{"formula": "CoTe6O13", "sg": "P-1", "xc": "r²SCAN+U", "net spin moment [μB/atom]": 0.00}
{"formula": "Ba2AgF8", "sg": "Immm", "xc": "r2SCAN", "net spin moment [μB/atom]": 0.00}
{"formula": "MnMoN2", "sg": "Pbcm", "xc": "r2SCAN", "net spin moment [μB/atom]": 0.00}
{"formula": "tavorite lithium iron hydroxyphosphate", "xc": "r²SCAN+U", "net spin moment [μB/atom]": 0.00}
{"formula": "α-Ti2Se", "xc": "r2SCAN", "net spin moment [μB/atom]": 0.00}
{"formula": "Ca2FeReO6", "sg": "P2_1/c", "measured": "saturation moment per atom 0.24 μB (double perovskite)", "xc": "r²SCAN+U", "net spin moment [μB/atom]": 0.30}
{"formula": "cementite-type Cr3C", "xc": "r2SCAN", "net spin moment [μB/atom]": 0.01}
{"formula": "βII-lithium iron silicate", "xc": "r²SCAN+U", "net spin moment [μB/atom]": 0.00}